Computed values

Compound	Symmetry	Functional	Remark	Result
WSi2(110)/WSe2 monolayer contact	-	r2SCAN+rVV10 with HSE06 band edges	this method failed a lab check: a barrier's change between two contacts, against spectra	electron barrier 0.636 eV; hole barrier 1.11 eV
KBaHg6	Amm2, no. 38	r2SCAN meta-GGA	-	magnetic moment 0.00 μB per atom